Computed values

| crystal | system | method | remark | result |
|---|---|---|---|---|
| C interstitial located at the Sigma 5 (310)[001] symmetric tilt boundary in fluorite NiSi2 | one solute atom per 0.92 nm² | RPBE | not checked against measurements | segregation energy of the most favorable segregation site, with respect to an interstitial site in bulk NiSi2 (negative for binding) -2.01 eV |
| a single Cu adatom at an A step (with a square microfacet), with Ni in every second site of its edge, of Cu(111) | - | r2SCAN+rVV10 | this method missed its lab check on barriers; the added element's arrangement is assumed | diffusion barrier for hops on the terrace above the step 0.073 eV; energy barrier for hops parallel to the step, at its lower edge 0.418 eV; Ea for step descent by hopping (initial state at the upper step edge) 0.557 eV; step-edge (Ehrlich–Schwoebel) barrier for interlayer hopping, descent saddle minus terrace saddle 0.386 eV; Eex for descent of the step (from the upper edge) 0.470 eV; Ehrlich–Schwoebel barrier for exchange (step-descent saddle energy minus terrace saddle energy) 0.299 eV |
| amorphous In-Ga-O with In:Ga = 1:1 | O atom (bonded to 2 In and 1 Ga; 2.23 Å from the defect) at interstitial H (charge +1; as a hydroxyl; nearest metals Ga at 2.5 Å, Ga at 2.6 Å, In at 2.7 Å, In at 3.0 Å and In at 3.0 Å) | DFT-r2SCAN | not checked against measurements; a learned potential made the glass; without the cell's charged background, about 0.2 eV higher per unit of positive charge; with the core hole its sign may differ | ΔEB(O 1s, initial state) with respect to the pristine-film O average 0.01 eV; initial-state O 1s core-level shift (CLS) from the same atom's binding energy in the pristine structure 0.27 eV |
| SiH2 on amorphous Al2O3 with 7.2 OH/nm² | coverage 0.90 per nm², reacted: SiOH3 (with OH from the surface, on Al) | HSE06-D3//r2SCAN+rVV10 | not checked against measurements; one small patch, and a learned potential made the glass; the surface is metastable, as it has a lower form; other products may be lower | reactive adsorption energy relative to the gas-phase molecule (negative = exothermic) -2.35 eV |